First-principles data

We ran hybrid DFT (HSE06) on Co on Ti's site in rutile TiO2 (P42/mnm) (charge 0, spin 1/2, about C1 symmetry, nucleus: Ti with 6 O at 1.88 to 2.01 Å, 3.5 Å from the atom with the most spin) (remark: a lower, rearranged state exists) and found that its net unpaired spin inside the atomic Voronoi polyhedron is -0.001 electrons, its atomic p spin population ρ_p (PAW sphere) is -0.001 electrons and its atomic d spin population ρ_d (PAW sphere) is -0.001 electrons.